First-principles data

crystal & space group & method & result \\
\hline
Y3Pd2Pt4In3 & I4/mmm, no. 139 & DFT-r2SCAN & share of sunlight that a flat surface absorbs 28 %; plasmonic quality −ε1/ε2 at 633 nm 1.75; reflectance at 633 nm 75 %; transmittance of daylight through a film 10 nm thick 58 %; contrast of the reflectance between polarisations at 633 nm 3 points; ratio of the second-greatest to the greatest of the three principal plasma energies 1 \\
KGeCl2F & P21/m, no. 11 & DFT-HSE06 & calculated least direct gap 5.28 eV \\
BaRhSi & Pnma, no. 62 & DFT-r2SCAN & formation energy -0.73 eV per atom \\
Cs2CaSnO4 & I-4, no. 82 & DFT-r2SCAN & volume 22.2 Å³ per atom \\
AgBiSeS & Cmc21, no. 36 & r2SCAN+D4 & energy above competing phases 39 meV/atom \\
Ag2HgSeBr2 & Cmc21, no. 36 & r2SCAN+rVV10 & volume 26.5 Å³ per atom \\
silicon diiodide (SiI2) & P-3m1, no. 164 & r2SCAN+rVV10, averaged at 300 K & mean hole mass 0.97 mₑ \\
Rb2ScReO6 & Fm-3m, no. 225 & DFT-r2SCAN & formation energy -2.38 eV per atom \\
NaZnZr2F11 & C2/m, no. 12 & r2SCAN, of the electrons alone, at long wavelengths & refractive index 1.489; birefringence 0.018 \\
LiAg3Br4 & P-43m, no. 215 & r2SCAN+rVV10 & formation energy -0.70 eV per atom \\
Na3AgO2 & Ibam, no. 72 & DFT-r2SCAN & net magnetic moment 0.00 μB per atom \\
IrPS & P213, no. 198 & DFT-r2SCAN & net magnetic moment 0.00 μB per atom \\